monoclinic HfO2 [P21/c], Mg on Hf's site next to Zr on Hf's site, charge -1, spin 1/2, about C1 symmetry by r2SCAN on HSE06 geometries (remark: this charge is never the stable one) => net spin on all the Hf atoms -0.03 electrons, net spin on all the Mg atoms 0.00 electrons, net spin on all the O atoms 1.04 electrons, net spin on all the Zr atoms 0.00 electrons